Calculated properties

compound; space group; theory; binding energy of a hydrogen-like donor [meV]; orbital radius of a hydrogen-like donor [Å]; static permittivity that screens a point charge
CaGa₂O₄; P2₁/m, monoclinic; r2SCAN; 40.27; 14.2; 12.5
chalcopyrite CuGaSe2; I-42d; r2SCAN; 7.5; 80.7; 12.0